Task: estimate the r2SCAN+U result for Pb3Cr2(PO4)4 (P21/c).
Answer: D_calc 5.47 g/cm³ and energy relative to the most stable decomposition products -26 meV/atom

Measurements on Cd(OH)2 (P-3m1) find a density of 4.79 g/cm³ (given as specific gravity).
Q: What does r2SCAN+D3 give for Cd(OH)2 (#31)?
A: The D_calc is 5.03 g/cm³ and the energy relative to the most stable decomposition products is 22 meV/atom.

Q: What does r2SCAN give for KTiF5 (#44)?
A: The D_calc is 2.42 g/cm³ and the cohesive energy per atom is 4.98 eV per atom.

Task: estimate the r2SCAN result for Y2FeN3 (#71).
Answer: D_calc 6.04 g/cm³, energy relative to the most stable decomposition products -34 meV/atom and cohesive energy per atom 5.94 eV per atom

When CuGeO3 (Pmma) is measured, the density is 5.1 g/cm³ (300 K).
Q: What does rev-vdW-DF2 give for CuGeO3 (Cc)?
A: The D_calc is 5.47 g/cm³ and the energy relative to the most stable decomposition products is 147 meV/atom.

Task: estimate the r2SCAN+rVV10 result for PtTe2Br6 (#2).
Answer: D_calc 5.40 g/cm³, energy relative to the most stable decomposition products 26 meV/atom and cohesive energy per atom 2.60 eV per atom

Q: What does r2SCAN give for VMnB4 (#191)?
A: The D_calc is 5.31 g/cm³, the energy relative to the most stable decomposition products is 24 meV/atom, the cohesive energy per atom is 5.99 eV per atom and the N(E_F) is 0.30 per eV per atom.

Q: What does r2SCAN+U give for YMoF6 (#225)?
A: The D_calc is 3.28 g/cm³ and the energy relative to the most stable decomposition products is 54 meV/atom.